DFT results

[DFT (PBEsol)] InAsO4 (C2221) (remark: doubtful: it relaxed to a cell whose proportions differ from the given one's by over 8%): transverse speed of sound in a polycrystal = 1.489 km/s, elastic Debye temperature = 198.1 K
[PET-OMat-S (machine-learned potential)] Au₂CuLa₃Mg₃Zn₃ (Imm2): transverse speed of sound in a polycrystal = 1.384 km/s, elastic Debye temperature = 165.7 K
[DFT (PBEsol)] AsB₄NP₂ (Cm): transverse speed of sound in a polycrystal = 6.153 km/s, elastic Debye temperature = 924.0 K
[DFT (PBEsol)] AsK₂Li₄Sb (Pmm2): transverse speed of sound in a polycrystal = 2.213 km/s, elastic Debye temperature = 250.2 K
[r2SCAN meta-GGA] indium aluminum nitride (InAl₂N₃) (Cmc2₁): transverse speed of sound in a polycrystal = 4.603 km/s, elastic Debye temperature = 668.3 K
[PET-OMAD-S (machine-learned potential)] BeCu₂GeS₃Se (Cm): transverse speed of sound in a polycrystal = 2.886 km/s, elastic Debye temperature = 369.4 K
[DFT (PBEsol)] Ga2Al3N5 (R3m): transverse speed of sound in a polycrystal = 5.048 km/s, elastic Debye temperature = 754.7 K
[DFT (PBEsol)] W2SeO5 (I4/mmm): transverse speed of sound in a polycrystal = 3.558 km/s, elastic Debye temperature = 473.8 K